Simulation summary

amorphous Ga-Zn oxide (Ga:Zn = 2:1), Ga atom (bonded to 4 O; 3.97 Å from the defect) at interstitial H (charge +1; as a hydroxyl; nearest metals Zn at 2.3 Å, Ga at 2.4 Å, Zn at 2.6 Å, Zn at 2.8 Å and Ga at 3.1 Å)
functional: r2SCAN
remark: such values missed their lab check; a learned potential made the glass
⁷¹Ga C_Q: 15.0 MHz
electric field gradient asymmetry parameter: 0.89

HfZrO4 (space group Pc), Cu substitutional on Hf, polar orthorhombic phase, Hf and Zr in alternate (001) planes, charge +1, spin 2, about C1 symmetry, nucleus: O with 1 Cu at 1.95 Å, 1 Hf at 2.13 Å and 2 Zr at 2.15 to 2.28 Å, 1.95 Å from the atom with the most spin
functional: PBEsol on HSE06 geometries
remark: this charge is never the stable one; a lower, rearranged state exists; not a gapped ground state in this method
isotropic hyperfine interaction with the oxygen-17 nucleus: -11.6 MHz
anisotropic ¹⁷O hyperfine coupling constant b (A∥ = a + 2b): -8.02 MHz
¹⁷O quadrupole coupling constant: -3.27 MHz
integrated spin magnetization in the atom's Voronoi volume: 0.199 electrons

polar o-Hf0.5Zr0.5O2 with 3.12% of the cations replaced by Mg and 1.56% of the O sites left vacant as compensation, uniform cation-plane-crossing switching path through Pbcm (oxygen crosses), (111) film, ε_biax = +3%, one quasirandom Zr16Hf15MgO63 cell
functional: r2SCAN+rVV10
average anion displacement relative to the cations: 0.803 Å
effective charge per anion over the polarization reversal path: -2.01 e

conversion of NH3* + Cl* into NH2* + HCl* on the Si-terminated IrSi(011) slab (bulk cell with b < a < c)
functional: harmonic transition-state theory on r2SCAN+rVV10//rev-vdW-DF2
remark: the same calculation in rev-vdW-DF2 missed its lab check on barriers
log10 of the forward rate constant in s⁻¹ at 200 °C, per site at unit coverages: -1.5
log10 of the forward rate constant in s⁻¹ at 300 °C, per site at unit coverages: 1.3
log10 of the forward rate constant in s⁻¹ at 400 °C, per site at unit coverages: 3.2
log10 of the reverse rate constant in s⁻¹ at 300 °C, per site at unit coverages: 12.5

hexagonal BN, complex formed by interstitial H and interstitial H, at the measured lattice, charge -1, spin 1/2, about C2h symmetry
functional: HSE06
remark: this charge is never the stable one
net unpaired spin on all boron atoms combined: 0.38 electrons
net unpaired spin on all hydrogen atoms combined: 0.41 electrons
net unpaired spin on all nitrogen atoms combined: 0.21 electrons

(0001) facet of a graphite crystal, one impact of a neutral 56 eV Ar atom, incident along the normal, aimed at a point 0.1 Å from the highest C atom, on a line that passes 0.10 Å from C at the top and 1.36 Å from C at the top, slab at 0 K, depths below the host's highest atom, negative above it
functional: r2SCAN molecular dynamics
remark: the total energy wasn't well conserved; one trajectory, not a mean
potential energy change ΔV at 31.7 fs along the trajectory: 34.49 eV
potential energy change ΔV at 70 fs along the trajectory: 39.28 eV
potential energy change ΔV at 90.1 fs along the trajectory: 34.95 eV
potential energy change ΔV at 104.1 fs along the trajectory: 33.79 eV
potential energy change ΔV at 117.2 fs along the trajectory: 29.28 eV
potential energy change ΔV at 130.4 fs along the trajectory: 28.58 eV

gaseous NC4H8, name: the neutral radical of the pyrrolidino ligand
functional: B2GP-PLYP-D3(BJ)//ωB97X-D3(BJ)
adiabatic electron affinity Eea: 0.53 eV

reaction Ru(dmbd)(CO)3* → Ru(CO)3* + dmbd* on Ru(0001), dmbd: 2,3-dimethylbutadiene
functional: RPBE//rev-vdW-DF2
remark: the path may rise further; only an estimate, as no saddle converged
TS energy vs. gas-phase reactant: 0.20 eV

gaseous MoCpF, name: (cyclopentadienyl)fluoromolybdenum
functional: ωB97M-V//ωB97X-D3(BJ)
energy change of the cation on relaxation from the neutral geometry: -0.18 eV
energy of the relaxed anion relative to the anion at the neutral geometry: -0.04 eV

Ga in place of one Ni atom 0.2 Å below the Al/Ni-terminated NiAl(110) surface, Ga relaxes off the site
functional: rev-vdW-DF2
remark: this method missed its lab check on pure metals
substitution energy ΔE_sub (Ga source: GaH3 gas minus 3/2 H2, Ni sink: bulk ferromagnetic Ni): -1.22 eV
energy change on moving the impurity to this site from an equivalent site 4.2 Å below the surface: -1.65 eV

gaseous Ga(OiPr), name: isopropoxogallium
functional: ωB97X-D3(BJ)
distance between the gallium and oxygen atoms: 1.798 Å

amorphous H12Si108 (a-Si:H, 10 at.% H), one N2 molecule, at the diffusion bottleneck of one model cell, within a ring of 16 silicon atoms, centred 1.34 Å from the nearest atom of the undistorted glass, with a closest contact of 2.07 Å between N and H
functional: r2SCAN+rVV10
remark: not checked against measurements; a learned potential made the glass; for the intact gas, which may also react with the glass
ETS − E_gas for permeation (TS: highest point of the easiest path through the glass, gas: free-gas reference state): 1.74 eV
migration barrier from the lowest-energy site to the highest saddle point on the most favorable path through the glass: 1.58 eV
ZPVE contribution to the permeation energy barrier: 0.04 eV